Calculated properties

Task: estimate the DFT (r2SCAN) result for an O atom (bonded to 1 In, 1 Ga and 1 Zn; 3.79 Å from the defect) at interstitial H (charge -1; as a hydroxyl; nearest metals Ga at 2.4 Å, Zn at 2.6 Å, In at 3.0 Å, Ga at 3.1 Å and Zn at 3.3 Å) in amorphous phase of In-Ga-Zn-O with 1:3:2 cation stoichiometry (remark: not checked against measurements; a learned potential made the glass; metals trap two of the electrons, and in HSE06 such forms are almost never as stable as charge +1; includes a lasting rearrangement of the glass; without the cell's charged background, about 0.2 eV higher per unit of positive charge; with the core hole its sign may differ).
Answer: O 1s binding energy shift without final-state effects, relative to the O average in the defect-free film -0.12 eV and O 1s binding energy shift in the initial-state approximation, relative to the same atom without the defect -0.04 eV

Task: estimate the DFT (PBEsol) result for interstitial H in a stack of monoclinic HfO2(010) between TiN(001) electrodes with 3.7 more O per nm² (2.2 Å from the electrode's outer plane at interface 1, 9.4×10¹³ per cm²) (remark: one site in one model; only its sign was checked against measurements).
Answer: electron barrier shift (positive for an increase in effective work function) 0.02 eV

Task: estimate the LAK on r2SCAN geometries result for a Zn atom (bonded to 5 O; 3.82 Å from the defect) at an O vacancy holding one H (charge +1; as H on metal; the missing O was bonded to 2 In, 1 Ga and 1 Zn; nearest metals Ga at 1.7 Å, In at 2.4 Å, Zn at 2.6 Å, In at 2.8 Å and Zn at 3.2 Å) in amorphous-phase InGaZnO4 (remark: such values missed their lab check; a learned potential made the glass).
Answer: electric quadrupole interaction constant C_Q(⁶⁷Zn) 42.0 MHz

Q: What does ωB97M(2)//PBE0-D3(BJ) give for the gas-phase reaction WBr3 → WBr2 + Br (remark: a ground state's spin is unsure)?
A: The bond dissociation enthalpy at 298 K is 367.7 kJ/mol.

Task: estimate the r2SCAN-D4//ωB97X-D3(BJ) result for the gas-phase dissociation Ti(vinyl)Cl3 → TiCl3 + C2H3 (remark: not checked against measurements).
Answer: BDE at 0 K 2.62 eV

Q: What does HSE06//r2SCAN+rVV10 give for the reaction HBr(g) → HBr(surface, split or whole) on HBr-adsorbed InP(110) (surface density 2.0 HBr nm⁻², no preadsorbed species) (1.47 nm² surface cell) (remark: r2SCAN+rVV10 missed its lab check on metals)?
A: The ΔEr averaged over coverage from 0 to this value is -1.61 eV and the average ΔE of reaction over the coverage range from 0.7 per nm² to the present coverage is -1.67 eV.

Task: estimate the r2SCAN+rVV10 result for the etch step *AlBr2 + *Br → AlBr3(g) (the Al is an adatom, and takes Br from the terrace) on RuAl(110) with 4.0 Br per nm² on its terrace (1.00 nm² cell) (remark: r2SCAN+rVV10's magnetism here may be an artefact).
Answer: Al-Br separation at the saddle point (bond formed in the reaction) 2.74 angstrom, r‡(Ru-Br), shorter of two cleaved bonds 2.69 angstrom, r‡(Ru-Br), longer of two cleaved bonds 2.70 angstrom and lower bound on the magnitude of the transition-state imaginary frequency 47 cm⁻¹

Task: estimate the r2SCAN+rVV10 result for a Ga atom (in C4H10Ga; bonded to 2 C, and to 2 Ni and Al of the surface) of reacted GaEt3 (split into C4H10Ga (on Al and Ni) and C2H5 (on Al and Ni)) on bare NiAl (110) substrate (at a coverage of 1.08/nm²) (remark: other products may be lower).
Answer: shortest Ga–C bond length 2.01 angstrom, longest Ga–C bond length 2.02 angstrom, Ga–Ni bond length to the surface 2.51 angstrom, Ga–Al bond length to the surface 2.82 angstrom and z coordinate relative to the highest non-hydrogen atom of the slab without adsorbate 1.9 angstrom

Q: What does r2SCAN+rVV10 give for HfO2:Mn (6.25 cat%) in the monoclinic P21/c phase with compensating V_O on 3.12% of sites (stress-free, Hf30Mn2O62 SQS supercell, one configuration) (remark: not checked against measurements)?
A: The computed E_gap (counting any defect levels) is 1.80 eV.

Task: estimate the rev-vdW-DF2 result for the dissociation step *CHCCHCO → *CHCCH + *CO on the (111) facet of Rh (remark: not checked against measurements).
Answer: ΔE of reaction with adsorbates at infinite separation -0.75 eV

Q: What does PBE0-D3(BJ) on r2SCAN+rVV10 geometries give for the reaction Si-CH3 + NH3 → Si-NH2 + CH4 of one molecule with one Si-CH3 bond in hydrogenated amorphous silicon carbide (SiC:H) with 42% H (modelled as Si40C44H60) (at one 1.87 Å bond picked for a low transition state, with the attacked Si bonded to 1 H and 3 C, and the leaving C to 3 H and 1 Si at angles of 107°, 112° and 114° to the bond) (remark: the same calculation in r2SCAN+rVV10 missed its lab check on reaction energies; the glass is a bond-switching model)?
A: The E(reacted glass) + E(gas-phase by-product) − E(pristine glass) − E(gas-phase reactant) is -0.56 eV.

Task: estimate the ωB97X-D3(BJ) result for gaseous HfCl4(thf) (name: tetrachloro(tetrahydrofuran)hafnium).
Answer: maximum Cl-Hf-O angle 178 deg

Task: estimate the optB88-vdW//rev-vdW-DF2 result for (CH3)3CNH2(a) → CH3C(CH2)(CH3)NH2(a) + H(a) on the Mo(110) facet (remark: not checked against measurements).
Answer: ΔE of reaction with adsorbates at infinite separation -0.47 eV

Q: What does r2SCAN+rVV10 give for Ce-doped tetragonal ZrO2 (P42/nmc) with 37.5% of the cation sites substituted (stress-free, Zr20Ce12O64 SQS supercell, one configuration)?
A: The crystallographic density is 6.532 g/cm³ and the effective infrared-active mode frequency is 214 cm⁻¹.

Q: What does hybrid DFT (HSE06) give for diffusion of interstitial Ta in m-HfO2 (path: the lowest for long-range travel along one line, charge +2) (remark: a rival form or path lies close; not checked against measurements)?
A: The migration volume (positive if pressure raises the barrier) is 1.0 Å3.

Q: What does optB88-vdW//rev-vdW-DF2 give for the reaction H2* + Cl* → HCl* + H* on Al/Co-terminated CoAl(110) (remark: the same calculation in rev-vdW-DF2 missed its lab check; only an estimate, as no saddle converged)?
A: The barrier height from the separately adsorbed reactants is 1.42 eV.

Task: estimate the r2SCAN-D4//ωB97X-D3(BJ) result for the gas-phase dissociative electron attachment e⁻ + norbornadiene → C7H7⁻ (SMILES C1=CC2C=C[C]1C2) + H (parent molecule: bicyclo[2.2.1]hepta-2,5-diene) (remark: not checked against measurements).
Answer: minimum energy thermochemically required for the reaction at 0 K 3.92 eV

Q: What does DFT (r2SCAN) give for an O atom (bonded to 2 In and 1 Ga at 1.83 to 2.15 Å) in amorphous phase of In-Ga-Zn-O with 1:1:4 cation stoichiometry (undefected host, quenched structure no. 2) (remark: such values missed their lab check; a learned potential made the glass)?
A: The C_Q (e²qQ/h) of ¹⁷O is 4.18 MHz and the EFG asymmetry parameter η is 0.54.

Q: What does hybrid DFT (HSE06) give for ZrPdSi (Pnma) (r2SCAN structure, axes b < a < c) (remark: its Fermi surface is small, so slight doping could change this greatly)?
A: The resistivity–mean free path product for transport along a, constant-λ approximation is 188 ×10⁻¹⁶ Ω m², the product of bulk resistivity and electron mean free path for current along b, with constant mean free path is 121 ×10⁻¹⁶ Ω m², the ρλ along the c axis at constant λ is 227 ×10⁻¹⁶ Ω m² and the ρλ product (constant mean free path, from the direction-averaged conductivity) is 167 ×10⁻¹⁶ Ω m².

Task: estimate the ωB97M-V//ωB97X-D3(BJ) result for the gas-phase dissociative electron attachment e⁻ + SiPh(OMe)2 → SiPh(OMe)⁻ + OCH3 (remark: not checked against measurements).
Answer: minimum energy thermochemically required for the reaction at 0 K 2.60 eV

Q: What does binary-encounter-Bethe (BEB) theory on Hartree-Fock orbitals with an ωB97M-V threshold give for gaseous Ge(SiMe3)Cl3 (name: trichloro(trimethylsilyl)germane) (remark: not checked against measurements)?
A: The kiz (Maxwellian, Te = 2 eV) is 3.7e-16 m³/s, the kiz (Maxwellian, Te = 3 eV) is 3.6e-15 m³/s, the kiz (Maxwellian, Te = 5 eV) is 2.7e-14 m³/s and the kiz (Maxwellian, Te = 10 eV) is 1.6e-13 m³/s.

Q: What does RPBE on r2SCAN geometries give for substitutional Ta in Re (P6_3/mmc) (remark: not checked against measurements)?
A: The heat of solution of Ta from bulk tantalum is 0.44 eV.

Q: What does harmonic transition-state theory on optB88-vdW//rev-vdW-DF2 give for the reaction SiF2* → SiF* + F* on Si-terminated MnP-type RhSi(011) (axes b < a < c) (remark: the same calculation in rev-vdW-DF2 missed its lab check on barriers)?
A: The base-10 logarithm of the forward reaction rate constant in s⁻¹ at 200 °C is 7.5, the base-10 logarithm of the forward reaction rate constant in s⁻¹ at 300 °C is 8.4, the base-10 logarithm of the forward reaction rate constant in s⁻¹ at 400 °C is 9.1, the log10(k_rev/s⁻¹) at 300 °C, per site at unit coverages is 9.3 and the log10 of the probability of reaction per surface impingement from the gas at 300 °C is 0.0.

Q: What does scalar-relativistic r2SCAN give for the isolated neutral Rh–Hf diatomic system (lowest electronic state found, classical scattering, repulsive part of the potential, vs. center-of-mass energy) (remark: not checked against measurements)?
A: The MTCS at 100 eV is 4.65 Å², the MTCS at 300 eV is 3.18 Å², the MTCS at 1000 eV is 1.91 Å² and the MTCS at 3000 eV is 1.08 Å².